Computed values

[r2SCAN+rVV10] amorphous SiOₓ with x = 1.75 (modelled as Si40O70), reaction Si-Si + HCl → Si-Cl + H-Si of one molecule with one Si-Si bond, at one 2.35 Å bond picked for a low transition state, with the attacked Si bonded to 3 O and 1 Si, and the leaving Si to 3 O and 1 Si at angles of 102°, 103° and 132° to the bond, in the product (remark: the glass is a bond-switching model): Si–Si distance between the attacked center and the leaving atom = 3.97 Å, distance of the molecule's chlorine atom from the attacked silicon atom = 2.07 Å, distance between the Cl of the molecule and the transferred H = 4.73 Å, Si···H distance (leaving atom to transferred atom) = 1.46 Å